Simulation summary

Compound  Space group  System  Method  Remark  Result
ZnGaInO4  P2/m, No. 10  platinum on the gallium site (PtGa), Ga and Zn ordered in rows, charge +2, spin 1/2, about C1 symmetry, nucleus: Zn with 4 O at 1.94 to 2.10 Å, 3.51 Å from the atom with the most spin  PBEsol on HSE06 geometries  the isotropic part lacks core polarization  isotropic ⁶⁷Zn hyperfine coupling a 1.07 MHz; axial ⁶⁷Zn hyperfine coupling b (A∥ = a + 2b) 2.21 MHz
S at the fcc Cu Σ17(410)[001] symmetric tilt grain boundary  -  0.79 nm² per solute atom  RPBE  the same calculation in r2SCAN missed its lab check  segregation energy from a substitutional site in bulk Cu (negative if bound) (most stable site) -0.86 eV